{"formula": "ScAuZnIn intermetallic", "sg": "F-43m", "case": "(110) surface plane, 9.4 Å film", "xc": "PET-OMat-S (machine-learned potential)", "surface energy per unit area [J/m2]": 0.80}
{"formula": "HfSn3S4Se4", "sg": "P1", "case": "Br substituting for S (site 1 of 3), 1 in 12", "xc": "PET-MAD-S 1.6 (machine-learned potential)", "remark": "doubtful: it includes the strain energy of another functional's geometry", "substitutional energy [eV]": -0.66}
{"formula": "potassium strontium cadmium oxide (K2SrCd2O4)", "sg": "C2/m", "xc": "GGA-PBEsol", "remark": "doubtful", "directional harmonic mean hole mass ⟨1/mh*⟩⁻¹ [m_e]": 1.548}
{"formula": "nickel boride (Ni3B)", "sg": "Cmcm", "xc": "r²SCAN", "density of states within about 0.2 eV of the Fermi energy [states/eV per atom]": 0.635}
{"formula": "Au8In3 intermetallic", "sg": "C2/m", "case": "neutral Ne at an interstitial site, 33-atom cell, In-rich", "xc": "TM", "remark": "doubtful: it includes the strain energy of another functional's geometry", "energy of formation [eV]": 3.62}
{"formula": "Ni2AuIn intermetallic", "sg": "P4/mmm", "case": "neutral missing Ni atom, 32-atom cell, from the pure elements", "xc": "MACE-MPA-0 (machine-learned potential)", "energy of formation [eV]": 0.27}
{"formula": "MnFe2CoNi2 intermetallic", "sg": "P4/mmm", "xc": "GGA-PBEsol", "bulk modulus K [GPa]": 182}
{"formula": "lithium magnesium iron oxide (LiMgFeO3)", "sg": "C2", "xc": "GGA-PBEsol", "highest spin magnetic moment among all atomic sites [Bohr magnetons]": 3.753}
{"formula": "Ni2GaS3", "sg": "Cc", "case": "(010) surface, 16.2 Å film", "xc": "HSE", "theoretical bandgap energy [eV]": 0.00}
{"formula": "Mg3Au12In intermetallic", "sg": "P4/mmm", "case": "neutral interstitial Au, 32-atom cell, from the pure elements", "xc": "PET-MAD-S 1.6 (machine-learned potential)", "energy of formation [eV]": 2.19}
{"formula": "strontium tin oxide (Sr2SnO4)", "sg": "P42/ncm", "case": "Ir substituting for Sn, 1 in 4", "xc": "HSE", "substitutional energy [eV]": 3.14}
{"formula": "Nb4AlC3 MAX phase", "case": "Sn substituting for Al, 25% Sn", "xc": "r²SCAN", "density of states within about 0.4 eV of the Fermi energy [states/eV per atom]": 0.332}